Ge₂SSe (Pmn2₁), +1.6% biaxial strain in the (010) plane, other dimensions held by rev-vdW-DF2 -> hole effective mass m_h* harmonically averaged over directions 0.385 mₑ, E_strain 3.101 meV atom⁻¹, mean in-plane normal stress in the tension-positive convention 1.480 GPa
Cr₂TaNbC₄ (R3̄m) by PBEsol+DMFT -> theoretical bandgap 0.00 eV
PtNO₂F₆ (Cmmm), at 2 GPa by TM -> magnetic moment 0.10 μB per atom
Ta2Sn (I4/mmm) by RPA@r2SCAN -> E_f -0.10 eV per atom
B19 IrW (Pmma) by GGA-PBEsol -> bulk modulus K 363 GPa
β-GaAgO₂, -0.5% biaxial strain in the (100) plane by HSE06 -> energy at which optical absorption first reaches 10 per micrometre 3.612 eV, R(589 nm) 15.84 %, 589 nm refractive index 2.292, optical constant k at λ = 589 nm 0.238, 193 nm refractive index 2.007, optical constant k at λ = 193 nm 0.539
Al₃CoW₂ (R3̄m), +3% biaxial strain in the (0001) plane by r²SCAN -> a-axis lattice constant 5.131 Å, c-axis lattice parameter 11.18 Å, ρ_calc 9.918 g cm⁻³, average nearest-neighbor distance 2.469 Å, minimum first-shell coordination distance d_min of W 2.646 Å, maximum first-shell bond length around tungsten 3.154 Å
CH₃Cl₃Sn (Pnma), at 1 GPa by rVV10 -> electron band mass 0.65 mₑ
Al₅N₄As (R3̄m) by r²SCAN -> N(E) within ~0.2 eV of E_F 0.099 states/eV per atom
OF₂ (Pnma) by SevenNet-0 (machine-learned potential) (remark: doubtful: it includes the strain energy of another functional's geometry) -> E_f 0.17 eV per atom
TiGeO₄ (I4̄m2) by r²SCAN -> ρ_calc 4.627 g cm⁻³, average nearest-neighbor distance 1.897 Å, a-axis lattice constant 3.709 Å, c-axis lattice parameter 9.628 Å, average Ge-site bond length (6 nearest neighbors) 1.894 Å
C₂N₂Te₃ (Pnma) by r2SCAN+rVV10 -> a-axis lattice constant 10.19 Å, lattice parameter b 14.62 Å, c-axis lattice parameter 4.741 Å, ρ_calc 4.087 g cm⁻³, average nearest-neighbor distance 1.644 Å, minimum first-shell coordination distance d_min of C 1.164 Å
Cu₅Co₃ (P4mm) by SevenNet-l3i5 (machine-learned potential) (remark: without LO-TO splitting) -> maximum zone-center phonon frequency (no LO-TO splitting) 320 1/cm
NpF3 (P63/mmc) by r²SCAN -> highest spin magnetic moment among all atomic sites 3.965 μ_B
Ti₅TaC₄ (P3m1) by HSE12s -> magnetic moment 0.10 μB per atom
Ni₃PdTi₂HfP₄ (Pm), +2% biaxial strain in the (001) plane by r²SCAN (remark: doubtful) -> minimum first-shell coordination distance d_min of Pd 2.410 Å
In4AlN5 (Cm), -0.5% biaxial strain in the (001) plane by GFN1-xTB (tight binding) -> E_strain 0.302 meV atom⁻¹, mean in-plane normal stress in the tension-positive convention -0.601 GPa
CdGeCl₆ (R3̄), on the lattice of CdSnCl6 by HSE06 -> average nearest-neighbor distance 2.369 Å, average Ge-site bond length (6 nearest neighbors) 2.320 Å
Fe₃CrZr₄ (P4/mmm), on the lattice of Ti4CrFe3 by r²SCAN -> N(E) within ~0.2 eV of E_F 0.611 states/eV per atom
Hf₅S₆Te₄ (P3m1), +2.25% biaxial strain in the (0001) plane by vdW-DF-cx (remark: doubtful: the gap is so narrow that the bands may be crossed or inverted) -> theoretical E_g^dir 0.274 eV
InCu₂BSe₄ (Ama2) by GGA-PBEsol (remark: doubtful: it relaxed to a cell whose proportions differ from the given one's by over 8%) -> energy per atom referenced to the I4̄ atomic arrangement 36.45 meV atom⁻¹
Ti3Ge (Pm-3n) by r²SCAN -> E_f -0.44 eV per atom
D019 InTi₃ by r²SCAN -> R(589 nm) 51.99 %, 589 nm refractive index 2.975, optical constant k at λ = 589 nm 2.998, 193 nm refractive index 2.009, optical constant k at λ = 193 nm 2.149
Ga₃Al₃Mn₂ (C222), -1.2% biaxial strain in the (001) plane by GGA-PBEsol -> a-axis lattice constant 5.210 Å, lattice parameter b 7.817 Å, c-axis lattice parameter 5.309 Å, ρ_calc 6.144 g cm⁻³, average nearest-neighbor distance 2.605 Å, minimum first-shell coordination distance d_min of Mn 2.605 Å